Q: What does DFT (PBEsol) give for AlGa3P4 [P3m1] (+1% uniaxial strain along [0001])?
A: The lowest optical phonon at the zone centre (negative if imaginary) is 62.99 cm⁻¹, the mean electronic relative permittivity is 9.950 and the long-wavelength refractive index (mean over directions) is 3.154.

Q: What does SevenNet-l3i5 (machine-learned potential) give for AgCoSb4 [P21/c]?
A: The lowest optical phonon at the zone centre (negative if imaginary) is 34.80 cm⁻¹.